DFT results

AsBe2Ta5 in I4/mcm by DFT-r2SCAN → calculated density 13.83 g/cm3, decomposition energy ΔEd (compound minus competing phases) -37 meV/atom, cohesive energy per atom 6.68 eV per atom, DOS at the Fermi level 0.55 per eV per atom
AsLaLi in P-6m2 by r²SCAN+rVV10 → calculated density 5.48 g/cm3, decomposition energy ΔEd (compound minus competing phases) -17 meV/atom, cohesive energy per atom 4.21 eV per atom, DOS at the Fermi level 0.14 per eV per atom